Calculated properties

HISS+SOC run on Bi2O2Se [#139], +0.75% [001]/[100] shear strain finished: calculated minimum direct energy gap = 1.765 eV
HSE06 run on LiNbRhTl [F-43m] finished: calculated minimum direct energy gap = 1.429 eV, G_Hill = 60.07 GPa, aggregate Young's modulus Y (VRH) = 159.4 GPa, elastic stiffness coefficient c11 = 206.8 GPa, elastic stiffness coefficient c12 = 126.7 GPa, elastic stiffness coefficient c44 = 78.77 GPa
HSE06 run on In6TaVO8 [#25], biaxial ε_∥ = +0.8%, (001) plane finished: calculated minimum direct energy gap = 2.315 eV, strain energy E_s = 0.380 meV atom⁻¹, mean biaxial stress (tension positive) = 0.453 GPa
sX-LDA run on Bi3SbO2S4 [#8], 4.5 GPa finished: calculated minimum direct energy gap = 1.423 eV
HSE06 run on Mg2LaBiO6 [#146] finished: calculated minimum direct energy gap = 3.486 eV
GGA-PBEsol run on Ba3P2O2Se6 [#164] finished: calculated minimum direct energy gap = 0.778 eV
HSE06 run on AgAlSnS4 [#5], in the AgAlGeS4 lattice finished: calculated minimum direct energy gap = 2.146 eV
HSE12 run on ScSb2O4Cl [#123] finished: calculated minimum direct energy gap = 2.751 eV
B1WC run on C8H6Se2 [#14], 1 GPa finished: calculated minimum direct energy gap = 3.469 eV
r2SCAN0 run on Zn4HgSeTe4 [P1] finished: calculated minimum direct energy gap = 2.470 eV
LDA run on PbGeBr4 [#12] finished: calculated minimum direct energy gap = 1.989 eV
HSE06 run on Li12As2BiP [#44], -3.6% strain applied along the [010] axis finished: calculated minimum direct energy gap = 1.937 eV
GGA-PBEsol run on Cd4Zn2S3Te3 [#8], biaxial ε_∥ = +1%, (001) plane (remark: doubtful: the gap is so narrow that the bands may be crossed or inverted) finished: calculated minimum direct energy gap = 0.117 eV
r2SCANh run on C10H10Cl2CdN6O2 [#2] finished: calculated minimum direct energy gap = 3.770 eV
HSE06 run on Ni6SiC2F6 [P-31m] finished: calculated minimum direct energy gap = 0.648 eV
vdW-DF-C09 run on Ge3AsO4F3 [#1] finished: calculated minimum direct energy gap = 3.573 eV
WC run on KAuS2 [#63] finished: calculated minimum direct energy gap = 1.148 eV
M06-SX run on BeHg3S4 [#215], under biaxial strain of +2.4% in the (001) plane, other dimensions fixed finished: calculated minimum direct energy gap = 1.516 eV
BEEF-vdW run on LuS2 [#14], in the GdS2 lattice finished: calculated minimum direct energy gap = 1.621 eV
MS0 run on C14H10N4O4 [P-1], at 1 GPa finished: calculated minimum direct energy gap = 3.225 eV
HSE06 run on Fr2KScCl6 [Fm-3m] finished: calculated minimum direct energy gap = 5.713 eV, median optical excitation energy = 11.60 eV
rMS-RPBEl run on Ca2LaAgS4 [#10] finished: calculated minimum direct energy gap = 1.720 eV
GW (G₀W₀@r2SCAN) run on AuCl3 [#14] finished: calculated minimum direct energy gap = 3.019 eV
HSE12+SOC run on PbSnS3 [#63] finished: calculated minimum direct energy gap = 2.009 eV, directional harmonic mean hole mass ⟨1/m_h*⟩⁻¹ = 0.606 m_e [measured: PbSnS3 (orthorhombic, Pnma): band gap 1.05 eV]